Computed values

[r2SCAN+D4] AgNbSe2 [P63mc]: formation energy from the elements = -0.69 eV/atom